crystal & system & theory & remark & initial-state Zn 1s binding-energy shift (relative to its element's mean in the defect-free film) [eV] & initial-state Zn 1s binding-energy shift (relative to the same atom without the defect) [eV] \\
\hline
low-density a-InGaZnO$_{4}$ (ρ = 5.24 g/cm³) & Zn atom (bonded to 4 O; 2.73 Å from the defect) at interstitial H (charge +1; as a hydroxyl; nearest metals In at 2.6 Å, Zn at 2.7 Å, Zn at 2.7 Å, Zn at 2.7 Å and Ga at 3.3 Å) & r²SCAN & not checked against measurements; a learned potential made the glass; without the cell's charged background, about 0.2 eV higher per unit of positive charge; with the core hole its sign may differ & 0.15 & 0.28 \\